DFT results

formula & space group & functional & relative energy vs. the Amm2 polymorph [meV atom⁻¹] \\
\hline
rhombohedral BaTiO3 & R3m & LAK & -0.25 \\